Computed values

[r²SCAN] MgTe [Fm-3m]: highest zone-centre vibration of the computed cell = 168.2 cm⁻¹
[r²SCAN] ordered K₀.₅Li₀.₅NbO₃ [R3]: highest zone-centre vibration of the computed cell = 918.3 cm⁻¹
[MACE-MPA-0 (machine-learned potential)] ordered LaIn₀.₅Ga₀.₅O₃ [R-3]: highest zone-centre vibration of the computed cell = 629.3 cm⁻¹
[r²SCAN] Ga₃Bi₃Te₄Se₂ [P-1]: highest zone-centre vibration of the computed cell = 122.4 cm⁻¹, energy of mixing from GaBiTe2 and GaBiSe2 in the R-3m structure = 13.12 meV/atom
[SevenNet-l3i5 (machine-learned potential)] Al₃GaN₂PAs [Cm]: highest zone-centre vibration of the computed cell = 547.8 cm⁻¹, energy of mixing from Ga4N2PAs and Al4N2PAs in the I-42m structure = -16.86 meV/atom
[PET-MAD-S 1.6 (machine-learned potential)] PbSeS [Ima2]: highest zone-centre vibration of the computed cell = 353.8 cm⁻¹
[HSE] Al₅P₃Se₃ [Pmm2]: highest zone-centre vibration of the computed cell = 463.9 cm⁻¹
[r²SCAN] ordered CsO₄I₀.₅Br₀.₅ [I-4m2]: highest zone-centre vibration of the computed cell = 891.0 cm⁻¹
[r²SCAN] BaCa₂I₆ [P-31m]: highest zone-centre vibration of the computed cell = 185.2 cm⁻¹
[SevenNet-0+D3(BJ) (machine-learned potential)] K₂CaGe₂S₄ [C2/m]: highest zone-centre vibration of the computed cell = 286.0 cm⁻¹
[PET-OMat-S (machine-learned potential)] ordered ScAl₀.₅Ga₀.₅ [Amm2]: highest zone-centre vibration of the computed cell = 312.4 cm⁻¹
[SevenNet-l3i5 (machine-learned potential)] Ag2CoSnS4 [I-42m], +1.6% biaxial strain in the (100) plane: highest zone-centre vibration of the computed cell = 281.4 cm⁻¹, energy relative to the unstrained cell = 1.396 meV/atom, mean in-plane stress, positive in tension = 0.613 GPa